Calculations on BeAg2SnTe4 (I-42m) with HSE06 (remark: doubtful: the average over energy may be far from the value at the Fermi level itself, and can even change the other way) yield a DOS within ~0.4 eV of EF of 0.066 states/eV per atom.
With HSE06, we obtain for a neutral O vacancy (5-fold site) in Ca6VO8 (I4/mmm) (30-atom cell) (remark: doubtful: the average over energy may be far from the value at the Fermi level itself, and can even change the other way) a DOS within ~0.4 eV of EF of 0.065 states/eV per atom.
With r²SCAN+SOC, we obtain for the neutral Au vacancy (site 1 of 3) in LaAu6 (C2/c) (28 atoms/cell) a DOS within ~0.4 eV of EF of 0.368 states/eV per atom.
With r²SCAN, we obtain for IrRh3Al12 (Imm2) a DOS within ~0.4 eV of EF of 0.188 states/eV per atom and a ΔE_mix vs. P63/mmc IrAl3 and P63/mmc RhAl3 of 2.045 meV/atom.
With r²SCAN, we obtain for Au substituting for Cu in NbPtCu4 (F-43m) (1 out of 16) a DOS within ~0.4 eV of EF of 0.476 states/eV per atom.
With r²SCAN+D4, we obtain for a neutral interstitial B atom in Ag6Cu5Al (Amm2) (36 atoms/cell) a DOS within ~0.4 eV of EF of 0.288 states/eV per atom.
With HSE06, we obtain for Fe substituting for Ru in Ca2RuNiGe2 (P-4m2) (1 out of 4) a DOS within ~0.4 eV of EF of 0.377 states/eV per atom, a spin polarization near the Fermi level of -11.23 %, a total spin magnetic moment of the cell of 2.684 Bohr magnetons and a maximum spin magnetic moment on a single atom of 3.035 Bohr magnetons.
Calculations on Sc4B7C (P6/mmm) (dopants on mutually distant sites) with SCAN yield a DOS within ~0.4 eV of EF of 0.263 states/eV per atom.
With PBEsol, we obtain for Al substituting for In in Mg3In2Sn3 (P-1) (1 in 8) a DOS within ~0.4 eV of EF of 0.415 states/eV per atom.
Calculations on tetragonal YC2 with optB88-vdW yield a DOS within ~0.4 eV of EF of 0.268 states/eV per atom.
Calculations on As substituting for Ge in ScGe (Cmcm) (12.5% As doping) with PBEsol yield a DOS within ~0.4 eV of EF of 0.483 states/eV per atom.
With r²SCAN+D3(BJ)-ATM, we obtain for B substituting for C (next to 1 Si and 3 W) in NbWSi2C4 (P3m1) (1 in 16) a DOS within ~0.4 eV of EF of 0.334 states/eV per atom.